Simulation summary

amorphous InGaZnO4 (cooled at 270 K/ps), O atom (bonded to 2 In and 1 Ga at 1.90 to 2.42 Å), defect-free, quenched sample 3 by r2SCAN (remark: such values missed their lab check; a learned potential made the glass; the sign means little, as η is near 1) → nuclear quadrupole coupling constant C_Q of ¹⁷O -3.93 MHz, asymmetry parameter η of the electric field gradient tensor 0.99